{"formula": "Pt12MgTm3", "sg": "#123", "xc": "DFT (r2SCAN)", "compression modulus [GPa]": 201}
{"formula": "WAs2O7", "sg": "P1", "xc": "DFT (r2SCAN)", "compression modulus [GPa]": 84}
{"formula": "Sn2IrNi", "sg": "#164", "xc": "DFT (r2SCAN)", "compression modulus [GPa]": 140}
{"formula": "CaMgMo6S8", "sg": "P1", "xc": "r2SCAN+rVV10", "compression modulus [GPa]": 78}
{"formula": "PdHoSb", "sg": "#186", "xc": "DFT (r2SCAN)", "compression modulus [GPa]": 95}
{"formula": "Hf3B4N", "sg": "#194", "xc": "DFT (r2SCAN)", "compression modulus [GPa]": 262}
{"formula": "Li2Mo2O7 (lithium dimolybdate)", "sg": "#2", "xc": "r2SCAN+U+rVV10", "compression modulus [GPa]": 54}
{"formula": "ZnBa2O2F2", "sg": "#64", "xc": "DFT (r2SCAN)", "compression modulus [GPa]": 66}
{"formula": "AlAg2Te3", "sg": "#9", "xc": "DFT (r2SCAN)", "compression modulus [GPa]": 46}
{"formula": "PdOsRe3Ti5", "sg": "#99", "xc": "DFT (r2SCAN)", "compression modulus [GPa]": 225}
{"formula": "Lu6Ir7Ga16", "sg": "Fm-3m", "xc": "DFT (r2SCAN)", "compression modulus [GPa]": 144}
{"formula": "ZnMgO2", "sg": "#141", "xc": "DFT (r2SCAN)", "compression modulus [GPa]": 179}
{"formula": "Ti4Cu3NaO12", "sg": "#2", "xc": "DFT (r2SCAN)", "compression modulus [GPa]": 160}
{"formula": "Mg4CdZnTe2Se4", "sg": "P21", "xc": "r2SCAN+rVV10", "compression modulus [GPa]": 49}
{"formula": "In5Cd2Pt4Cs", "sg": "#129", "xc": "r2SCAN+rVV10", "compression modulus [GPa]": 57}
{"formula": "V2MgRb2Cs4O8Te", "sg": "#164", "xc": "DFT (r2SCAN)", "compression modulus [GPa]": 26}